First-principles data

| compound | case | method | remark | ΔE‡_elec (separated reactants → TS3, Si–O bond formation) [kJ mol⁻¹] | electronic energy of the fourth intermediate (an adduct) with respect to the isolated reactants [kJ mol⁻¹] | ΔE_elec(separated reactants → adduct IM5) [kJ mol⁻¹] | electronic energy of the fourth transition state relative to the separated reactants (2 H transfers) [kJ/mol] | electronic energy of the sixth intermediate relative to the separated reactants (adduct) [kJ/mol] | ΔE_elec of TS5 (Si-N bond rupture) relative to infinitely separated reactants [kJ mol⁻¹] |
|---|---|---|---|---|---|---|---|---|---|
| breaking of the Si-N bond of the SiN_x model cluster Si(NH2)3-NH2 by the H3PO4/H3O⁺ pair in water | 3 more waters included explicitly, 1 mol dm⁻³ etchant with its components already associated, proceeds associatively | ωB97M-V/SMD//B3LYP-D4 | this method missed its lab check | -185.1 | -232.1 | -231.8 | -219.5 | -293.7 | -218.4 |